formula; symmetry; functional; result
monoclinic Cs₂SnSeS₂; C2/m; r²SCAN+rVV10; "electron mass 14° off the c-axis 0.42 mₑ; electron effective mass along b 0.54 mₑ; electron effective mass m* along a direction tilted 14° from the reciprocal axis a* 0.73 mₑ"
orthorhombic SrPdZn₂; Cmcm; r2SCAN meta-GGA; "Drude plasma energy ħΩ_p 4.69 eV; RMS Fermi velocity 5.84 ×10⁵ m/s; product of resistivity and mean free path 15.1 ×10⁻¹⁶ Ω m²; min. plasma freq. 3.38 eV; maximum plasma frequency 5.32 eV; resistivity × MFP along the best axis 11.8 ×10⁻¹⁶ Ω m²"